Calculated properties

The reaction HfCp2Cl2 → Hf(C5H5)2Cl* + Cl* (HfCp2Cl2 = dichlorobis(cyclopentadienyl)hafnium) at a full inhibitor layer of butanethiol (bound by BuSH → C4H9* + S* + ½ H2; 2.7 per nm²), less one molecule per cell, on clean (110) facet of W (1.48 nm² periodic slab model) was studied in r2SCAN+rVV10 (remark: not checked against measurements; other bonds change too; the inhibitors move aside, over an unknown barrier), where its ΔE_rxn (separated reactants → adsorbed products) equals -1.14 eV.
The reaction [C4H9S]* + MoO2Cl2 → Cl* + [C4H9S]MoO2Cl at a full inhibitor layer of butanethiol (bound by BuSH + OH* → C4H9S* + H2O; 3.3 per nm²) on amorphous HfO2 surface with an OH density of 6.7 nm⁻² (1.19 nm² periodic slab model) was studied in r2SCAN+rVV10 (remark: not checked against measurements; one patch of a glass that a learned potential made; the separated products may be too high), where its overall reaction energy, separated reactants to separated products equals -0.31 eV.
The reaction O-H* + O-Sn(NMe2)3* → (O)2Sn(NMe2)2* + HNMe2 (later ligand exchange; following O-H* + Sn(NMe2)4 → O-Sn(NMe2)3* + HNMe2; the grafted Sn is bonded to one O of the surface) on hydroxylated bixbyite In2O3(111) with 3.4 bridging OH/nm² (1.78 nm² simulation cell) was studied in HSE06-D3(BJ)//r2SCAN+rVV10 (remark: not checked against measurements), where its reaction energy including product desorption, at the best site found equals 2.31 eV and its ΔEr to the adsorbed product state, prior to desorption equals 1.18 eV.
Within optB88-vdW//r2SCAN+rVV10, the reaction O-H* + Hf(OiPr)4 → O-Hf(OiPr)3* + iPrOH (Hf(OiPr)4 = tetraisopropoxohafnium) at a full inhibitor layer of acetic acid (bound by AcOH + OH* → C2H3O2* + H2O; 3.4 per nm²), less one molecule per cell, on amorphous SiO2 with 4.1 OH per nm² (1.45 nm² cell) (remark: not checked against measurements; one patch of a glass that a learned potential made; the separated products may be too high; the slab has a lower form) is found to have an overall reaction energy, separated reactants to separated products of -1.16 eV.
Within rev-vdW-DF2//r2SCAN+rVV10, the reaction Si(nPr)Cl3 → SiC3H7Cl* + Cl* + Cl* (in which further bonds part too; Si(nPr)Cl3 = trichloro(propyl)silane) on clean (0001) facet of Ru (1.01 nm² periodic slab model) (remark: not checked against measurements; other bonds change too) is found to have a reaction energy with the products still adsorbed and the surface annealed, referenced to the separated reactants of -3.61 eV.
Within optB88-vdW//rev-vdW-DF2, the reaction acac* + NH3* → Hacac* + NH2* on Mo(321) (Hacac: acetylacetone (enol), acac: acetylacetonate) (remark: not checked against measurements) is found to have a reaction energy with each species adsorbed separately of -0.08 eV.
Within RPBE//rev-vdW-DF2, CH3CHC(O)CHCHCHCH* dissociation to CH3CHC(O)CHCHCHC* + H* at the (111) surface of rhodium (remark: not checked against measurements) is found to have a reaction energy with each species adsorbed separately of -0.09 eV.
Within HSE06-D3(BJ)//r2SCAN+rVV10, the reaction Si-H* + MoO2Cl2 → Si-Cl* + MoHO2Cl on Si(110), with one H on each top Si atom (1.25 nm² cell) (remark: not checked against measurements) is found to have a ΔE_rxn (separated reactants → adsorbed products) of -0.12 eV, an overall reaction energy, separated reactants to separated products of 0.41 eV and a desorption energy E_des of the gas-phase product of 0.54 eV.